Simulation summary

[rev-vdW-DF2] BaPb3 in R-3m, (0001) surface, 14.3 Å film (remark: doubtful: it includes the strain energy of another functional's geometry): E_surf = 0.49 J/m²
[DFT-HSE06] AgTlS in Pnma, no. 62: calculated electronic band gap = 1.03 eV
[DFT-HSE06] Hf2CrSi2 (100) surface in P4/mbm, no. 127, 16.0 Å film: calculated electronic band gap = 0.00 eV
[N12] OsTe2 (010) surface in Pnnm, no. 58, 9.6 Å film: calculated electronic band gap = 0.00 eV
[r2SCAN+SOC] LaYIrGa (010) surface in Amm2, no. 38, 6.2 Å film: electronic density of states near the Fermi level (within about 0.2 eV) = 0.844 states/eV per atom
[DFT-HSE06] Ba2HgO2Br2 in C2/m, (010) surface, 10.6 Å film: EA = 1.57 eV
[DFT-HSE06] Ga3N2P (100) surface in Imm2, no. 44, 5.1 Å film: calculated electronic band gap = 2.05 eV
[DFT-PBEsol] PbSnSeTe in Pmm2, no. 25, I at the Te position (I_Te) (next to 4 Pb and 2 Sn), 1 in 8: calculated gap between the highest occupied and lowest unoccupied levels = 0.000 eV
[DFT-r2SCAN] Ca2Ir4ZnP3 in P-4m2, no. 115, neutral Ir-site vacancy (V_Ir) (site 2 of 3), 30-atom cell: electronic density of states near the Fermi level (within about 0.4 eV) = 0.399 states/eV per atom
[DFT-r2SCAN] SiS in Cmc2_1, no. 36, 2D sheet, 2 layers: VBM depth below vacuum = 5.06 eV
[r2SCAN+D3(BJ)] ZrSnS2Se2 in P3m1, no. 156, Sb at the S position (Sb_S) (next to 3 Zr), 1 in 8: energy of substitution = 3.27 eV
[DFT-PBEsol] GaAlPSb in Cm, (010) surface, 8.2 Å film: E_surf = 0.57 J/m²